With HSE06 ΔSCF on r2SCAN geometries, we obtain for a Zn atom (neighbours O at 1.94, 1.96 and 2.08 Å; H at 1.58 Å; nearest metal Zn at 3.02 Å; 1.58 Å from the defect) at interstitial H (charge -1; as H on metal; nearest metals Zn at 1.6 Å, Zn at 1.7 Å, Zn at 3.0 Å, Ga at 3.1 Å and Zn at 3.2 Å) in amorphous InGaZnO4 (remark: not checked against measurements; a learned potential made the glass; usually not the lowest form at this charge; without the cell's charged background, about 0.2 eV higher per unit of positive charge) a core-level Zn 2p binding-energy shift (relative to its element's mean in the defect-free film) of -0.30 eV.